First-principles data

Within r2SCAN+rVV10//rev-vdW-DF2, the reaction Mo(PhEt)2* → Mo(PhEt)* + PhEt* on Mo(321) precovered with 7.8 H per nm² (1.67 nm² cell, PhEt: ethylbenzene) (remark: the same calculation in rev-vdW-DF2 missed its lab check on clean surfaces' barriers; DFT didn't follow the whole path) is found to have a difference in gas-referenced transition-state energy between the covered and clean surfaces (covered − clean) of 1.03 eV.
the reaction Rh(C2H4)2(acac)* → Rh(C2H4)(acac)* + C2H4* on Rh(111) precovered with 10.2 O per nm² (1.57 nm² cell, acac: acetylacetonate) was studied in RPBE//rev-vdW-DF2 (remark: it binds differently on the clean surface; the clean surface's value is doubtful), where its difference in gas-referenced transition-state energy between the covered and clean surfaces (covered − clean) equals 0.16 eV.
the reaction SiH3CH3* → CH3* + SiH3* on Si-terminated NiSi2(111) precovered with 5.2 CH3 per nm² (surface cell area 1.15 nm²) was studied in rev-vdW-DF2 (remark: this method missed its lab check on clean surfaces' barriers; it binds differently on the clean surface), where its difference in gas-referenced transition-state energy between the covered and clean surfaces (covered − clean) equals 0.24 eV.
the reaction Co(CO)₄* → Co(CO)₃* + CO* on Co/Si-terminated CoSi(100) precovered with 6.8 Cl per nm² (surface cell area 1.17 nm²) was studied in RPBE//rev-vdW-DF2 (remark: the surface itself rearranges; the layer rearranges into a higher form than its reference, and a lower one may exist; the clean surface's value is doubtful), where its difference in gas-referenced transition-state energy between the covered and clean surfaces (covered − clean) equals 2.28 eV.
Within rev-vdW-DF2, the reaction Ru(hfac)2(CO)2* + O* → Ru(CF3C(O)CC(CF3)O)(hfac)(CO)2* + OH* on Ru(0001) precovered with 5.0 O per nm² (1.59 nm² cell, hfac: hexafluoroacetylacetonate) (remark: this method missed its lab check on clean surfaces' barriers; the clean surface's cell may differ in width) is found to have a difference in gas-referenced transition-state energy between the covered and clean surfaces (covered − clean) of 1.30 eV.
the reaction Cu(hfac)(vtms)* → Cu(vtms)* + hfac* on Al-terminated θ-CuAl2(001) precovered with 1.6 hfac per nm² (1.83 nm² cell, hfac: hexafluoroacetylacetonate, vtms: vinyltrimethylsilane, SiC5H12) was studied in optB88-vdW//rev-vdW-DF2 (remark: the same calculation in rev-vdW-DF2 missed its lab check on clean surfaces' barriers; the layer rearranges into a higher form than its reference, and a lower one may exist; it binds differently on the clean surface), where its difference in gas-referenced transition-state energy between the covered and clean surfaces (covered − clean) equals 1.60 eV.
IrF₆* → IrF₅* + F* on Al/Ir-terminated IrAl(110) with 3.9 preadsorbed C₂H₅ per nm² (surface cell area 1.02 nm²) was studied in RPBE//rev-vdW-DF2 (remark: the clean surface's value is doubtful), where its difference in gas-referenced transition-state energy between the covered and clean surfaces (covered − clean) equals 0.10 eV.
Within optB88-vdW//rev-vdW-DF2, the reaction Ir(acac)(CO)2* + O* → Ir(CH3C(O)CC(CH3)O)(CO)2* + OH* on Ir(211) precovered with 7.7 O per nm² (1.82 nm² cell, acac: acetylacetonate) (remark: the same calculation in rev-vdW-DF2 missed its lab check on clean surfaces' barriers) is found to have a difference in gas-referenced transition-state energy between the covered and clean surfaces (covered − clean) of 1.60 eV.
the reaction Si2H6* → 2 SiH3* on Si-terminated tetragonal MoSi2(112) precovered with 1.8 C6H6 per nm² (surface cell area 1.65 nm²) was studied in RPBE//rev-vdW-DF2 (remark: the clean surface's cell may differ in width), where its difference in gas-referenced transition-state energy between the covered and clean surfaces (covered − clean) equals 0.57 eV.
SiH₃Cl* dissociation into SiH₂Cl* and H* on the Si-terminated (112) surface of tetragonal WSi₂ with 16.9 preadsorbed F atoms per nm² (surface cell area 1.24 nm²) was studied in RPBE//rev-vdW-DF2 (remark: the layer has a lower arrangement that the search missed; the barrier may be too high, as the path starts above the reactants' lowest state; the surface itself rearranges; the layer rearranges into a higher form than its reference, and a lower one may exist; may include a further rebuilding of the surface; the clean surface's value is doubtful), where its difference in gas-referenced transition-state energy between the covered and clean surfaces (covered − clean) equals 2.92 eV.
the reaction Ni(tmeda)Cl2* + Al* → Ni(tmeda)Cl* + AlCl* on Al/Ni-terminated NiAl(110) precovered with 12.2 Al per nm² (1.64 nm² cell, tmeda: tetramethylethylenediamine) was studied in rev-vdW-DF2 (remark: this method missed its lab check on clean surfaces' barriers; the surface itself rearranges; the clean surface was searched harder than the layer; the clean surface's cell may differ in width), where its difference in gas-referenced transition-state energy between the covered and clean surfaces (covered − clean) equals -0.60 eV.
Within optB88-vdW//rev-vdW-DF2, the reaction Si2Cl6* → SiCl2SiCl3* + Cl* on Si-terminated IrSi(011) (axes b < a < c) precovered with 10.2 P per nm² (1.57 nm² cell) (remark: the same calculation in rev-vdW-DF2 missed its lab check on clean surfaces' barriers; the saddle has no imaginary mode on a rigid slab; DFT didn't follow the whole path; it binds differently on the clean surface) is found to have a difference in gas-referenced transition-state energy between the covered and clean surfaces (covered − clean) of -0.07 eV.
SiH₂Cl₂* dissociation to SiH₂Cl* + Cl* over Si-precovered, Si-terminated NbSi₂(10-12) (13.7 adatoms/nm²) (surface cell area 1.53 nm²) was studied in RPBE//rev-vdW-DF2 (remark: the layer has a lower arrangement that the search missed; it binds differently on the clean surface), where its difference in gas-referenced transition-state energy between the covered and clean surfaces (covered − clean) equals 0.86 eV.
*Al(CH₃)₂Cl decomposition to *Al(CH₃)Cl + *CH₃ over the Al-terminated (110) facet of Al₃Ta already covered by 15.1 F adatoms per nm² (surface cell area 1.4 nm²) was studied in r2SCAN+rVV10//rev-vdW-DF2 (remark: the same calculation in rev-vdW-DF2 missed its lab check on clean surfaces' barriers; the layer has a lower arrangement that the search missed; the saddle has no imaginary mode on a rigid slab; the surface itself rearranges; counts from the reactant's rearranged layer; the search may have missed a lower arrangement of the layer; may include a further rebuilding of the surface; it binds differently on the clean surface; the clean surface's value is doubtful), where its difference in gas-referenced transition-state energy between the covered and clean surfaces (covered − clean) equals 1.10 eV.
the reaction RuCp2* → Ru(Cp)* + (Cp)* on Al-terminated RuAl(100) precovered with 3.1 CH3CH(CH2)CH3 per nm² (surface cell area 1.61 nm²) was studied in optB88-vdW//rev-vdW-DF2 (remark: the same calculation in rev-vdW-DF2 missed its lab check on clean surfaces' barriers; DFT didn't follow the whole path; the clean surface's value is doubtful), where its difference in gas-referenced transition-state energy between the covered and clean surfaces (covered − clean) equals 0.84 eV.
Cl loss from Ti(CH₃)Cl₃* to form Ti(CH₃)Cl₂* and Cl* on the Si-terminated (111) facet of C54-type TiSi₂ already bearing 17.6 Ti adatoms per nm² (surface cell area 1.36 nm²) was studied in optB88-vdW//rev-vdW-DF2 (remark: the same calculation in rev-vdW-DF2 missed its lab check on clean surfaces' barriers; the program warned about an electronic state; the clean surface's value is doubtful), where its difference in gas-referenced transition-state energy between the covered and clean surfaces (covered − clean) equals -4.99 eV.
Within optB88-vdW//rev-vdW-DF2, the reaction CoH(PF3)4* → Co(PF3)4* + H* on Si-terminated CoSi2(111) precovered with 6.1 Co per nm² (1.49 nm² cell) (remark: the same calculation in rev-vdW-DF2 missed its lab check on clean surfaces' barriers; the barrier may be far too high, as the path may not begin at the reactant's lowest pose; the program warned about an electronic state; only an estimate, as no saddle converged; it binds differently on the clean surface) is found to have a difference in gas-referenced transition-state energy between the covered and clean surfaces (covered − clean) of -0.93 eV.
Within rev-vdW-DF2, SiHI₂(ads) → SiI₂(ads) + H(ads) on Mo₃Si(110) (Si termination, F precoverage 14.8 nm⁻²) (surface cell area 1.35 nm²) (remark: this method missed its lab check on clean surfaces' barriers; the layer has a lower arrangement that the search missed; the surface itself rearranges; the layer rearranges into a higher form than its reference, and a lower one may exist; may include a further rebuilding of the surface) is found to have a difference in gas-referenced transition-state energy between the covered and clean surfaces (covered − clean) of 1.68 eV.
Within r2SCAN+rVV10//rev-vdW-DF2, the reaction Si3H8* + F* → SiH3SiH2SiH2* + HF* on Ru/Si-terminated CsCl-type RuSi(110) precovered with 12.3 F per nm² (surface cell area 0.97 nm²) (remark: the same calculation in rev-vdW-DF2 missed its lab check on clean surfaces' barriers; the layer has a lower arrangement that the search missed; the barrier may be too high, as the path starts above the reactants' lowest state; the surface itself rearranges; the layer rearranges into a lower form than its reference; may include a further rebuilding of the surface; the clean surface was searched harder than the layer) is found to have a difference in gas-referenced transition-state energy between the covered and clean surfaces (covered − clean) of 2.74 eV.
the reaction Ni(EtCp)2* → Ni(cyclo[C(CHCH3)CHCHCHCH])(EtCp)* + H* on Ni/Si-terminated NiSi(111) precovered with 1.3 (EtCp) per nm² (surface cell area 1.54 nm²) was studied in rev-vdW-DF2 (remark: this method missed its lab check on clean surfaces' barriers; the clean surface's cell may differ in width), where its difference in gas-referenced transition-state energy between the covered and clean surfaces (covered − clean) equals -0.01 eV.